Formula; Symmetry; Theory; Remark; Mixing energy relative to Li2S and Li2Te in the Fm-3m structure [meV per atom]
cubic Li8 S1 Te3; Pm-3m; r2SCAN meta-GGA; doubtful: it includes the strain energy of another functional's geometry; 29.55